Simulation summary

Q: What does HSE06 give for an O vacancy with added 2 H near the interface of amorphous HfO2 on amorphous SiO2 (model 2) (0.3 Å into the amorphous HfO2 from interface 1) (remark: one site in one model; this method missed its lab check)?
A: The isotropic Hf-177 hyperfine coupling of the atom with the most spin (charge state +1) is 288.2 MHz.